{"compound": "AlCu6Ba12", "space_group": "Im-3", "method": "DFT (r2SCAN)", "μ_0M_s [T]": 0.020, "spin polarization at the Fermi level [%]": 1}
{"compound": "Pd12Fe3Mn", "space_group": "P4/mmm", "method": "DFT (r2SCAN)", "μ_0M_s [T]": 0.92, "spin polarization at the Fermi level [%]": -45}